| compound | symmetry | functional | net moment [μB/atom] |
|---|---|---|---|
| thallium chromium oxide (Tl2Cr3O12) | P21/c | r2SCAN+U | 0.00 |